At the RPBE//rev-vdW-DF2 level, the reaction TaH2Cp2* → TaH2(Cp)* + (Cp)* on N-terminated ε-TaN(10-11) (remark: an adsorbate's ring lies on the surface, and has nearly left its metal) shows an activation barrier from the adsorbed reactant of 0.07 eV.

According to rev-vdW-DF2, the band of the rock of CH3 bonded to N (the 2nd highest in wavenumber of 3 such; 3 modes per cell) at the reacting site after the step S-H* + Hf(NMe2)4 → S-Hf(NMe2)3* + HNMe2 on SH/H-terminated Ge(100)-(2×1) (one of each per dimer, all SH on the same side of the dimer row) (1.3 nm² cell) (remark: not checked against measurements; the product may have lower forms) has an infrared intensity (per cell, field normal to the surface) of 7.0 km/mol.

At the RPBE-D3//r2SCAN+rVV10 level, aniline adsorbed on bare α-Al2O3(1-102) (coverage 0.82 per nm², intact) shows an adsorption energy (negative if bound) of -1.77 eV.

According to ωB97M-V//ωB97X-D3(BJ), the product complex of the gas-phase ligand exchange InCl3 + In(CH3)3 → In(CH3)Cl2 + In(CH3)2Cl (singlet) (remark: not checked against measurements) has an enthalpy at 298 K relative to the separated reactants of -197.1 kJ/mol.